DFT results

| formula | space group | theory | result |
|---|---|---|---|
| orthorhombic SrSn<sub>2</sub>Te<sub>3</sub> | Pmc2<sub>1</sub> | r²SCAN+rVV10 | mean Bader charge (Sr) 1.46 e; mean Bader charge (Sn) 0.64 e; mean Bader charge (Te) -0.91 e |
| Rh$_{2}$HfMg | Fm$\bar{3}$m | r²SCAN | mean Bader charge (Mg) 1.58 e; mean Bader charge (Hf) 1.66 e; mean Bader charge (Rh) -1.62 e |
| Sr3Ca5Mn4Fe4O24 | Cm | r²SCAN+U | mean Bader charge (Sr) 1.61 e; mean Bader charge (Ca) 1.62 e; mean Bader charge (Mn) 2.00 e; mean Bader charge (Fe) 1.97 e; mean Bader charge (O) -1.20 e |
| orthorhombic YCu<sub>4</sub>Ge<sub>2</sub> | Cmmm | r²SCAN | mean Bader charge (Y) 1.71 e; mean Bader charge (Cu) -0.11 e; mean Bader charge (Ge) -0.63 e |